DFT results

W-doped Cu at 400 K by r2SCAN → free energy of segregation to grain boundaries -0.379 eV, segregation energy at the deepest site -0.516 eV, volume added per dissolved atom 5.81 Å³
Pt-doped Ag at 550 K by r2SCAN → free energy of segregation to grain boundaries -0.026 eV, segregation energy at the deepest site -0.030 eV, volume added per dissolved atom -2.99 Å³
Ir-doped Cu at 450 K by r2SCAN → free energy of segregation to grain boundaries -0.126 eV, segregation energy at the deepest site -0.261 eV, volume added per dissolved atom 3.79 Å³
O in Cu at 750 K by r2SCAN → free energy of segregation to grain boundaries -0.794 eV, segregation energy at the deepest site -1.21 eV, volume added per dissolved atom 11.5 Å³
Zr-doped Cu at 800 K by r2SCAN → free energy of segregation to grain boundaries -1.00 eV, segregation energy at the deepest site -1.22 eV, volume added per dissolved atom 11.8 Å³
Se in Al at 600 K by r2SCAN → free energy of segregation to grain boundaries -0.798 eV, segregation energy at the deepest site -1.22 eV, volume added per dissolved atom 5.96 Å³
Mg-doped Cu at 500 K by r2SCAN → free energy of segregation to grain boundaries -0.471 eV, segregation energy at the deepest site -0.618 eV, volume added per dissolved atom 5.38 Å³
Mo in Ag at 700 K by r2SCAN → free energy of segregation to grain boundaries -0.044 eV, segregation energy at the deepest site -0.066 eV, volume added per dissolved atom 1.73 Å³
O in Ag at 500 K by r2SCAN → free energy of segregation to grain boundaries -0.425 eV, segregation energy at the deepest site -0.703 eV, volume added per dissolved atom 13.2 Å³
Na-doped Cu at 550 K by r2SCAN → free energy of segregation to grain boundaries -0.758 eV, segregation energy at the deepest site -0.889 eV, volume added per dissolved atom 7.10 Å³
Re-doped Cu at 450 K by r2SCAN → free energy of segregation to grain boundaries -0.270 eV, segregation energy at the deepest site -0.362 eV, volume added per dissolved atom 4.50 Å³
Cd-doped Al at 500 K by r2SCAN → free energy of segregation to grain boundaries -0.370 eV, segregation energy at the deepest site -0.544 eV, volume added per dissolved atom 7.15 Å³